[transition-state theory on r²SCAN+rVV10 (no better than guessing on published processes)] clean Cu(111) vs. amorphous SiO2 with 4.1 OH/nm², initial uptake of (cyclopentadienyl)tris(dimethylamido)hafnium after the inhibitor 1-hexyne (100 Pa; a layer with a one-molecule gap in each cell wherever it stays), partial pressure of the precursor: 10 Pa (remark: this method missed its lab check on sticking probabilities; first steps on ideal surfaces, not a film's selectivity; one patch of a glass that a learned potential made; the slab has a lower form; this approach missed its lab check on selectivity; uptake on Cu(111) is rough): log10 of the uptake rate on Cu(111) over that on SiO2 (250 °C) = -32.0, log10 of the uptake rate on Cu(111) over that on SiO2 (350 °C) = -27.9